Computed values

compound; case; functional; remark; Co-C distance in the transition state (breaking bond) [Å]; magnitude of the transition state's imaginary frequency (rigid slab) [cm-1]; net Bader charge on the adsorbate in the transition state [e]; zero-point correction to the forward barrier [eV]
reaction Co(EtCp)2* → Co(EtCp)* + (EtCp)* on Si-terminated CoSi2(111) precovered with 8.1 H per nm²; simulation cell of 1.49 nm² in the surface plane; rev-vdW-DF2; "the layer has a lower arrangement that the search missed; the saddle is mainly another motion than the bond's breaking"; 2.06; 58; -0.41; -0.12